Formula; System; Functional; Remark; Vacancy-hop activation energy relative to W self-diffusion (migration barrier difference minus binding energy) [eV]
amorphous Ni55W45 with one W atom replaced by Rh; site average; PBEsol on r2SCAN geometries; "the same calculation in r2SCAN missed its lab check; a learned potential made the glass; only 1 site gave a value; sites were chosen for an easy hop of the host's atom"; -0.38